Computed values

Ba₃In₂O₆ [#139] was studied in an optimally tuned hybrid (PBE-based, with a spin-orbit correction), where its calculated optimally tuned hybrid-functional separation between the lowest direct gap and the fundamental gap equals 0.70 eV.

Within an optimally tuned hybrid (PBE-based, with a spin-orbit correction), Zn₃BeTe₄ [#215] is found to have a calculated optimally tuned hybrid-functional separation between the lowest direct gap and the fundamental gap of 0.03 eV.

BaAu₂SnS₄ [#20] was studied in an optimally tuned hybrid (PBE-based, with a spin-orbit correction), where its calculated optimally tuned hybrid-functional separation between the lowest direct gap and the fundamental gap equals 0.35 eV.

SrHg2O2Cl2 [P21/c] was studied in an optimally tuned hybrid (PBE-based, with a spin-orbit correction), where its calculated optimally tuned hybrid-functional separation between the lowest direct gap and the fundamental gap equals 0.04 eV.

CaFe2O4-type calcium gallate was studied in an optimally tuned hybrid (PBE-based, with a spin-orbit correction), where its calculated optimally tuned hybrid-functional separation between the lowest direct gap and the fundamental gap equals 0.09 eV.

Within an optimally tuned hybrid (PBE-based, with a spin-orbit correction), MgCdZn2Se4 [I-4] is found to have a calculated optimally tuned hybrid-functional separation between the lowest direct gap and the fundamental gap of 0.00 eV.

Ca₃Al₂O₆ (tricalcium aluminate) [#4] was studied in an optimally tuned hybrid (PBE-based), where its calculated optimally tuned hybrid-functional separation between the lowest direct gap and the fundamental gap equals 0.08 eV, its short-range HFX fraction α_SR (tuned) equals 33.8 % and its spread of the Wannier function used for tuning equals 1.00 Å².

SrBe₃O₄ [#190] was studied in an optimally tuned hybrid (PBE-based, with a spin-orbit correction), where its calculated optimally tuned hybrid-functional separation between the lowest direct gap and the fundamental gap equals 0.00 eV.

In3SbS6 [P21/m] was studied in an optimally tuned hybrid (PBE-based, with a spin-orbit correction), where its calculated optimally tuned hybrid-functional separation between the lowest direct gap and the fundamental gap equals 0.03 eV.

Within an optimally tuned hybrid (PBE-based, with a spin-orbit correction), BaAg₂SiS₄ [#23] is found to have a calculated optimally tuned hybrid-functional separation between the lowest direct gap and the fundamental gap of 0.30 eV.

BaZnO₂ (barium zincate) [#152] was studied in an optimally tuned hybrid (PBE-based, with a spin-orbit correction), where its calculated optimally tuned hybrid-functional separation between the lowest direct gap and the fundamental gap equals 0.01 eV.

Zn3BeSe4 [I-42m] was studied in an optimally tuned hybrid (PBE-based, with a spin-orbit correction), where its calculated optimally tuned hybrid-functional separation between the lowest direct gap and the fundamental gap equals 0.00 eV.

Within an optimally tuned hybrid (PBE-based, with a spin-orbit correction), Ti₃SnO₈ [#3] is found to have a calculated optimally tuned hybrid-functional separation between the lowest direct gap and the fundamental gap of 0.16 eV.

Within an optimally tuned hybrid (PBE-based, with a spin-orbit correction), Zn₃P₂S₈ [#118] is found to have a calculated optimally tuned hybrid-functional separation between the lowest direct gap and the fundamental gap of 0.00 eV.

monoclinic Sr₂ScSbO₆ was studied in an optimally tuned hybrid (PBE-based, with a spin-orbit correction), where its calculated optimally tuned hybrid-functional separation between the lowest direct gap and the fundamental gap equals 0.00 eV.

Within an optimally tuned hybrid (PBE-based), Sc₂TiO₅ [#36] is found to have a calculated optimally tuned hybrid-functional separation between the lowest direct gap and the fundamental gap of 0.04 eV, a short-range HFX fraction α_SR (tuned) of 25.0 % and a spread of the Wannier function used for tuning of 1.09 Å².

3C-silicon carbide was studied in an optimally tuned hybrid (PBE-based), where its calculated optimally tuned hybrid-functional separation between the lowest direct gap and the fundamental gap equals 3.47 eV, its short-range HFX fraction α_SR (tuned) equals 24.1 % and its spread of the Wannier function used for tuning equals 2.06 Å².

Within an optimally tuned hybrid (PBE-based, with a spin-orbit correction), Ca₂Sn₃O₈ [#12] is found to have a calculated optimally tuned hybrid-functional separation between the lowest direct gap and the fundamental gap of 0.28 eV.

BaCa2In6O12 [P-6] was studied in an optimally tuned hybrid (PBE-based, with a spin-orbit correction), where its calculated optimally tuned hybrid-functional separation between the lowest direct gap and the fundamental gap equals 0.01 eV.

CaBeO₂ [#122] was studied in an optimally tuned hybrid (PBE-based), where its calculated optimally tuned hybrid-functional separation between the lowest direct gap and the fundamental gap equals 0.00 eV, its short-range HFX fraction α_SR (tuned) equals 31.1 % and its spread of the Wannier function used for tuning equals 1.08 Å².

Within an optimally tuned hybrid (PBE-based, with a spin-orbit correction), AgAlP₂Se₆ [#5] is found to have a calculated optimally tuned hybrid-functional separation between the lowest direct gap and the fundamental gap of 0.36 eV.

Within an optimally tuned hybrid (PBE-based, with a spin-orbit correction), Zn3TeSe2 [Cc] is found to have a calculated optimally tuned hybrid-functional separation between the lowest direct gap and the fundamental gap of 0.00 eV.

Ag2HgSiTe2S2 [C2] was studied in an optimally tuned hybrid (PBE-based, with a spin-orbit correction), where its calculated optimally tuned hybrid-functional separation between the lowest direct gap and the fundamental gap equals 0.03 eV.

Within an optimally tuned hybrid (PBE-based, with a spin-orbit correction), LiCuIn₂Te₄ [#82] is found to have a calculated optimally tuned hybrid-functional separation between the lowest direct gap and the fundamental gap of 0.00 eV.

Bi₇Ta₃O₁₈ [#1] was studied in an optimally tuned hybrid (PBE-based, with a spin-orbit correction), where its calculated optimally tuned hybrid-functional separation between the lowest direct gap and the fundamental gap equals 0.16 eV.

dimorphite (tetraarsenic trisulfide) [#62] was studied in an optimally tuned hybrid (PBE-based, with a spin-orbit correction), where its calculated optimally tuned hybrid-functional separation between the lowest direct gap and the fundamental gap equals 0.07 eV.

Within an optimally tuned hybrid (PBE-based, with a spin-orbit correction), Mg₂ZnAs₂ [#156] is found to have a calculated optimally tuned hybrid-functional separation between the lowest direct gap and the fundamental gap of 0.33 eV.

Within an optimally tuned hybrid (PBE-based, with a spin-orbit correction), Li₂MgZrO₄ [#119] is found to have a calculated optimally tuned hybrid-functional separation between the lowest direct gap and the fundamental gap of 0.22 eV.

CdZn3Se4 [P-43m] was studied in an optimally tuned hybrid (PBE-based, with a spin-orbit correction), where its calculated optimally tuned hybrid-functional separation between the lowest direct gap and the fundamental gap equals 0.00 eV.

Within an optimally tuned hybrid (PBE-based, with a spin-orbit correction), enargite-type copper thiophosphate is found to have a calculated optimally tuned hybrid-functional separation between the lowest direct gap and the fundamental gap of 0.08 eV.

In7GaO12 [C2/c] was studied in an optimally tuned hybrid (PBE-based, with a spin-orbit correction), where its calculated optimally tuned hybrid-functional separation between the lowest direct gap and the fundamental gap equals 0.03 eV.

SrCaSi [Pnma] was studied in an optimally tuned hybrid (PBE-based, with a spin-orbit correction), where its calculated optimally tuned hybrid-functional separation between the lowest direct gap and the fundamental gap equals 0.02 eV.